First-principles data

* Co2FeO6 in C2/m: r²SCAN E_f -1.18 eV/atom
* tetragonal Ba3 Ge6 Mg8 in I4/mmm, tetragonal: r²SCAN E_f -0.52 eV/atom
* cubic Ba1 H3 Pd1 in Pm-3m, cubic: GGA-PBE E_f -0.47 eV/atom
* B2 ErAu: r²SCAN E_f -0.96 eV/atom
* cubic Ac3 Br3 Ge1 in Pm-3m, cubic: r²SCAN+rVV10 E_f -1.61 eV/atom
* hexagonal B1 Ca1 Ge1 in P-6m2, hexagonal: r²SCAN E_f -0.35 eV/atom
* YBiN2 in R-3m: r²SCAN+rVV10 E_f -0.65 eV/atom
* rhombohedral H3 Na1 O3 Zr2 in R3m, rhombohedral: r²SCAN+rVV10 E_f -1.97 eV/atom
* rhombohedral Al1 Ba1 Cu2 in R-3m, rhombohedral: r²SCAN E_f -0.22 eV/atom
* trigonal B2 Hf3 N3 Sc1 in P3m1, trigonal: r²SCAN E_f -1.70 eV/atom
* tetragonal B2 Be1 Ta2 in P4/mbm, tetragonal: r²SCAN E_f -0.55 eV/atom
* tetragonal Ag1 F1 Sr1 Te1 in P4/nmm, tetragonal: r²SCAN+rVV10 E_f -2.17 eV/atom
* cubic Lu1 Pt1 in Pm-3m, cubic: GGA-PBEsol E_f -1.21 eV/atom; vs expt.: Lu1 Pt1 (Pnma): formation enthalpy -236.8 kJ/mol (298 K, high temperature calorimetry)
* orthorhombic H4 I3 N1 Na2 in Imm2, orthorhombic: r²SCAN E_f -0.85 eV/atom
* orthorhombic Ca2 Cd1 Sb2 in Cmc2_1, orthorhombic: HSE E_f -0.91 eV/atom
* tetragonal Tc1 Ti2 in I4/mmm, tetragonal: GGA-PBEsol E_f -0.35 eV/atom